Computed values

orthorhombic Cu1 Gd1 Zn2(001) in Pnma was studied in RPBE (remark: relaxed again to a volume 9% larger than its try's), where its E_ads(C) from RPBE equals 2.10 eV.

The (001) surface of NbPd6Zn in P4/mmm was studied in RPBE, where its E_ads(C) from RPBE equals 2.614 eV, its energy of adsorption of CH3 (GGA-RPBE) equals 1.32 eV and its RPBE ΔΔE_ads (C − CH3) equals 1.30 eV.

The (110) surface of Nd3Au3Bi4 in I-43d was studied in RPBE (remark: relaxed again to a volume 12% larger than its try's), where its E_ads(C) from RPBE equals 3.56 eV.

Within RPBE, CsCl-type iron rhodium(110) is found to have an E_ads(C) from RPBE of 1.84 eV.

Within RPBE, the (110) surface plane of cubic magnesium telluride (MgTe) in F-43m is found to have an E_ads(C) from RPBE of 5.35 eV.

Within RPBE, tetragonal P1 Pt5 Tl1(001) in P4/mmm (slab: large) is found to have an E_ads(C) from RPBE of 1.95 eV, an E_ads(O) from RPBE of 2.00 eV and a DFT-RPBE ΔΔE_ads(C − O) of -0.049 eV.

cubic Cu1 Nb6 Pt1(110) in Pm-3 (slab: large) was studied in RPBE, where its E_ads(C) from RPBE equals 0.39 eV.

Within RPBE, orthorhombic B3 Co1 Nb1(131) in Cmcm is found to have an E_ads(C) from RPBE of 2.37 eV.

Within RPBE, MoSi2-type Zr2Pd(103) (slab: large) is found to have an E_ads(C) from RPBE of 1.06 eV.

Within RPBE, tetragonal Al4 Ir1 Pr1 Si2(102) in P4/mmm is found to have an E_ads(C) from RPBE of 3.175 eV, an energy of adsorption of CH3 (GGA-RPBE) of 0.24 eV and a RPBE ΔΔE_ads (C − CH3) of 2.93 eV.

Within RPBE, cubic ordered GaSb0.125As0.875(110) in F-43m is found to have an E_ads(C) from RPBE of 4.15 eV.

Within RPBE, rhombohedral B1 Hf4 N2(10-17) in R-3m is found to have an E_ads(C) from RPBE of 0.76 eV, an E_ads(O) from RPBE of -3.26 eV and a DFT-RPBE ΔΔE_ads(C − O) of 4.02 eV.

Within RPBE, rhombohedral Li1 Pr2 Zn16(0001) in R3m is found to have an E_ads(C) from RPBE of 2.58 eV.

monoclinic Cu1 Ge3 Nd3(20-1) in C2/m was studied in RPBE, where its E_ads(C) from RPBE equals 3.19 eV.

Within RPBE, the (001) surface of Sc4Sn2N in I4/mmm is found to have an E_ads(C) from RPBE of 2.65 eV.

Within RPBE, tetragonal Al1 Pt4 Si3 Y2(001) in P-4m2 is found to have an E_ads(C) from RPBE of 2.72 eV, an E_ads(O) from RPBE of -1.78 eV and a DFT-RPBE ΔΔE_ads(C − O) of 4.51 eV.

Within RPBE, the (110) surface of Heusler ScPd2Sn in Fm-3m is found to have an E_ads(C) from RPBE of 2.561 eV, an energy of adsorption of CH3 (GGA-RPBE) of 0.85 eV and a RPBE ΔΔE_ads (C − CH3) of 1.71 eV.

Within RPBE, monoclinic Ga2 O6 Ti7(20-1) in C2/m is found to have an E_ads(C) from RPBE of 2.18 eV.

Within RPBE, Sc3Au2In3 in P-62m (remark: +2.37 eV on another face) is found to have an E_ads(C) from RPBE of 2.87 eV.

The (011) surface of NbSn2 in Fddd was studied in RPBE, where its E_ads(C) from RPBE equals 3.03 eV.

inverse Heusler Fe2CoGa(110) was studied in RPBE, where its E_ads(C) from RPBE equals 1.375 eV, its energy of adsorption of CH3 (GGA-RPBE) equals 0.56 eV and its RPBE ΔΔE_ads (C − CH3) equals 0.82 eV.

monoclinic Ag2 Hg1 Se3 Si1 Te1(010) in Cm was studied in RPBE (remark: relaxed again to a volume 12% larger than its try's), where its E_ads(C) from RPBE equals 4.48 eV.

Within RPBE, orthorhombic Dy2 Pt3 Si5(101) in Ibam is found to have an E_ads(C) from RPBE of 2.26 eV.

Within RPBE, the (001) surface of HfZr4N4 in I4/m is found to have an E_ads(C) from RPBE of -0.27 eV.

orthorhombic Lu5 Pd4 Si6 in Immm was studied in RPBE (remark: +1.92 eV and +1.52 eV on other faces), where its E_ads(C) from RPBE equals 2.25 eV.

orthorhombic Cu1 Ga1 S1 Te1(102) in I2_12_12_1 was studied in RPBE (remark: relaxed again to a volume 9% larger than its try's), where its E_ads(C) from RPBE equals 4.15 eV.

Within RPBE, tetragonal Mn1 Ni2(113) in P4/mmm is found to have an E_ads(C) from RPBE of 2.28 eV.

The (001) surface of Ba2GeS4 in Pnma was studied in RPBE (remark: relaxed again to a volume 9% larger than its try's), where its E_ads(C) from RPBE equals 4.59 eV.

Within RPBE, tetragonal O1 Sc2(001) in I4_1/amd is found to have an E_ads(C) from RPBE of -0.47 eV.

The (0001) surface of Ni8P3 in R-3c was studied in RPBE, where its E_ads(C) from RPBE equals 2.849 eV, its energy of adsorption of CH3 (GGA-RPBE) equals 0.85 eV and its RPBE ΔΔE_ads (C − CH3) equals 2.00 eV.

Within RPBE, the (102) surface of Be4Te3Se in I-42m is found to have an E_ads(C) from RPBE of 4.39 eV.

Within RPBE, the (11-21) surface plane of hexagonal dinickel phosphide (Ni2P) in P-62m is found to have an E_ads(C) from RPBE of 2.872 eV, an energy of adsorption of CH3 (GGA-RPBE) of 0.51 eV and a RPBE ΔΔE_ads (C − CH3) of 2.37 eV.